Calculated properties

DFT-r2SCAN gives PbGeTe₂ (space group R3m) a magnetic moment per atom of 0.0 μ_B/atom. r2SCAN+rVV10 gives CoCuSe₂Br₄ (space group Cc) a magnetic moment per atom of 0.0 μ_B/atom. DFT-r2SCAN predicts that Cr₃MnLiS₆ (space group C2) has a magnetic moment per atom of 1.3 μ_B/atom. DFT-r2SCAN gives NiTa₅Ge₂ (space group I4/mcm) a magnetic moment per atom of 0.0 μ_B/atom. r2SCAN+D4 predicts that As₄O₂S₃ (space group P2₁/m) has a magnetic moment per atom of 0.0 μ_B/atom. DFT-PBE predicts that NaOH (space group R-3) has a magnetic moment per atom of 0.0 μ_B/atom. DFT-r2SCAN gives diantimony pentoxide (Sb₂O₅) (space group C2/c) a magnetic moment per atom of 0.0 μ_B/atom. DFT-HSE06 gives Ga₄CdBaO₈ (space group Imm2) a magnetic moment per atom of 0.0 μ_B/atom. DFT-r2SCAN predicts that FeWSi (space group Cmcm) has a magnetic moment per atom of 0.0 μ_B/atom. DFT-PBE predicts that Ni₅Zr₃Ca₂Sb₅ (space group Imm2) has a magnetic moment per atom of 0.0 μ_B/atom. DFT-r2SCAN predicts that YScNiSi2 (space group C2/m) has a magnetic moment per atom of 0.1 μ_B/atom. DFT-PBE predicts that VCo₂O₅ (space group P-1) has a magnetic moment per atom of 0.1 μ_B/atom. r2SCAN+rVV10 gives Mn₄KAsTe₃ (space group Cmcm) a magnetic moment per atom of 0.0 μ_B/atom. r2SCAN+D4 predicts that GeOS (space group Pmc2₁) has a magnetic moment per atom of 0.0 μ_B/atom. DFT-r2SCAN predicts that SnAl₂Au₂ (space group P6₃/mmc) has a magnetic moment per atom of 0.0 μ_B/atom. r2SCAN+U gives Co2CrBr6 (space group Pnnm) a magnetic moment per atom of 0.0 μ_B/atom. DFT-PBE gives MgNi3B2 (space group P6222) a magnetic moment per atom of 0.0 μ_B/atom. DFT-r2SCAN predicts that GdRuZn2 (space group Fm-3m) has a magnetic moment per atom of 2.0 μ_B/atom. r2SCAN+D4 predicts that AgBi3S5 (space group P63/mcm) has a magnetic moment per atom of 0.0 μ_B/atom. In experiments on GaNi3 (Pm-3m), the saturation moment per atom is 0.122 μB (doped with 1 at.% Fe; printed per Fe atom, magnetization). DFT-PBE gives L12 GaNi₃ a magnetic moment per atom of 0.2 μ_B/atom. r2SCAN+rVV10 gives beryllium antimonide (Be₃Sb₂) (space group P4₂/nmc) a magnetic moment per atom of 0.0 μ_B/atom. DFT-r2SCAN gives CuCs₂P (space group Cmcm) a magnetic moment per atom of 0.0 μ_B/atom. DFT-PBE predicts that LaLi (space group P-6m2) has a magnetic moment per atom of 0.0 μ_B/atom. r2SCAN+rVV10 predicts that Ag₄NaS₂I (space group Cm) has a magnetic moment per atom of 0.0 μ_B/atom. r2SCAN+U predicts that Cr4Sb3AsO16 (space group Immm) has a magnetic moment per atom of 0.0 μ_B/atom. DFT-r2SCAN predicts that RhPdSe₄ (space group P2/m) has a magnetic moment per atom of 0.0 μ_B/atom. DFT-r2SCAN gives Ba₂PbAs₂O₈ (space group R-3m) a magnetic moment per atom of 0.0 μ_B/atom. r2SCAN+U+rVV10 gives CrKCl₃ (space group C2/c) a magnetic moment per atom of 0.8 μ_B/atom. DFT-r2SCAN predicts that Zn₂Ni₂Mn (space group P2/m) has a magnetic moment per atom of 0.0 μ_B/atom. DFT-HSE06 predicts that PdPbF₆ (space group R-3m) has a magnetic moment per atom of 0.0 μ_B/atom. DFT-r2SCAN gives CaTa2N2 (space group R-3m) a magnetic moment per atom of 0.0 μ_B/atom. r2SCAN+rVV10 gives terbium disulfide (TbS₂) (space group P4/nmm) (remark: 4f moments left out) a magnetic moment per atom of 0.0 μ_B/atom.